DFT results

According to PET-OMat-S (machine-learned potential), Zr4CN3 [C2/m] has a minimum optical phonon frequency ω_min at the Γ point (imaginary modes negative) of 147.0 cm⁻¹.

At the DFT-PBEsol level, TaNbC2 [P-6m2] shows a minimum optical phonon frequency ω_min at the Γ point (imaginary modes negative) of 120.0 cm⁻¹.

According to MACE-MPA-0 (machine-learned potential), Ga2CO [P3m1] has a minimum optical phonon frequency ω_min at the Γ point (imaginary modes negative) of 95.07 cm⁻¹.

According to SevenNet-l3i5 (machine-learned potential), ScAlO3 [C2/m] has a minimum optical phonon frequency ω_min at the Γ point (imaginary modes negative) of 110.3 cm⁻¹.

At the Stillinger-Weber (force field) level, Zn3SeTe2 [P3m1] shows a minimum optical phonon frequency ω_min at the Γ point (imaginary modes negative) of 54.87 cm⁻¹.

At the DFT (LDA) level, WMoSi4 [C2/m] shows a minimum optical phonon frequency ω_min at the Γ point (imaginary modes negative) of 164.2 cm⁻¹.

At the DFT-PBE level, ordered Hg0.5Zn0.5Se [P3m1] shows a minimum optical phonon frequency ω_min at the Γ point (imaginary modes negative) of 30.42 cm⁻¹.

According to EAM (force field), Fe6Co5Ni [Cmmm] has a minimum optical phonon frequency ω_min at the Γ point (imaginary modes negative) of 68.40 cm⁻¹.

According to DFT-PBE, In3GaSb4 [Cm] has a minimum optical phonon frequency ω_min at the Γ point (imaginary modes negative) of 32.81 cm⁻¹.

According to DFT-PBEsol, ThCo2Si2 [I4/mmm] has a minimum optical phonon frequency ω_min at the Γ point (imaginary modes negative) of 143.1 cm⁻¹.

At the SevenNet-l3i5 (machine-learned potential) level, Mg2SnS3 [Immm] shows a minimum optical phonon frequency ω_min at the Γ point (imaginary modes negative) of 43.16 cm⁻¹.

At the DFT-PBEsol level, WMoGe2Si2 [C2/m] shows a minimum optical phonon frequency ω_min at the Γ point (imaginary modes negative) of 133.0 cm⁻¹.

At the DFT-PBEsol level, ordered Mg0.8Zn0.2O [C2/m] shows a minimum optical phonon frequency ω_min at the Γ point (imaginary modes negative) of 144.3 cm⁻¹.

According to PW91, ordered InP0.5Sb0.5 [R3m] has a minimum optical phonon frequency ω_min at the Γ point (imaginary modes negative) of 41.46 cm⁻¹.

According to SevenNet-0+D3(BJ) (machine-learned potential), LaSi2TaO8 [I-4m2] has a minimum optical phonon frequency ω_min at the Γ point (imaginary modes negative) of 89.78 cm⁻¹.

At the PET-MAD-S 1.6 (machine-learned potential) level, In4AlAs2Sb3 [Cm] shows a minimum optical phonon frequency ω_min at the Γ point (imaginary modes negative) of 41.07 cm⁻¹.

According to MACE-MPA-0 (machine-learned potential), Fe2Ni3 [R-3m] has a minimum optical phonon frequency ω_min at the Γ point (imaginary modes negative) of 74.98 cm⁻¹.

According to DFT-PBE, InCu2Sb [P-6m2] has a minimum optical phonon frequency ω_min at the Γ point (imaginary modes negative) of 101.0 cm⁻¹.

According to PET-OMat-S (machine-learned potential), OsRuB4 [Pmm2] has a minimum optical phonon frequency ω_min at the Γ point (imaginary modes negative) of 130.3 cm⁻¹.

At the DFT-PBEsol level, Nb2AsP [Imm2] shows a minimum optical phonon frequency ω_min at the Γ point (imaginary modes negative) of 159.7 cm⁻¹.

At the PET-OMat-S (machine-learned potential) level, ordered WGe0.5Si1.5 [Amm2] shows a minimum optical phonon frequency ω_min at the Γ point (imaginary modes negative) of 137.1 cm⁻¹.

At the MACE-MPA-0 (machine-learned potential) level, CeNi2GaAs [I4mm] shows a minimum optical phonon frequency ω_min at the Γ point (imaginary modes negative) of 48.07 cm⁻¹.

According to DFT-PBEsol, GeSi4C [P3m1] has a minimum optical phonon frequency ω_min at the Γ point (imaginary modes negative) of 81.24 cm⁻¹.

According to PET-OMat-S (machine-learned potential), RhMnS4 [P21/c] has a minimum optical phonon frequency ω_min at the Γ point (imaginary modes negative) of 165.6 cm⁻¹.

According to rVV10, ordered W0.5Mo0.5O3 [Pm] has a minimum optical phonon frequency ω_min at the Γ point (imaginary modes negative) of 81.20 cm⁻¹.

At the DFT-PBE level, Pb3CdS4 [R-3m] shows a minimum optical phonon frequency ω_min at the Γ point (imaginary modes negative) of 37.49 cm⁻¹.

At the MEAM (force field) level, PtCu6 [C2/m] shows a minimum optical phonon frequency ω_min at the Γ point (imaginary modes negative) of 84.68 cm⁻¹.

According to DFT-PBEsol, VGeO4 [Cmmm] has a minimum optical phonon frequency ω_min at the Γ point (imaginary modes negative) of 137.3 cm⁻¹.

According to PET-OMAD-S (machine-learned potential), TiNbMo2 [Imm2] has a minimum optical phonon frequency ω_min at the Γ point (imaginary modes negative) of 172.4 cm⁻¹.

According to PET-OMAD-S (machine-learned potential), WIrO4 [Cmmm] has a minimum optical phonon frequency ω_min at the Γ point (imaginary modes negative) of 105.7 cm⁻¹.

At the PET-MAD-S 1.6+D3(BJ) (machine-learned potential) level, Mg2SnSiN4 [I-4] shows a minimum optical phonon frequency ω_min at the Γ point (imaginary modes negative) of 237.2 cm⁻¹.

According to MACE-MPA-0 (machine-learned potential), WGeSi [Fmm2] has a minimum optical phonon frequency ω_min at the Γ point (imaginary modes negative) of 105.3 cm⁻¹.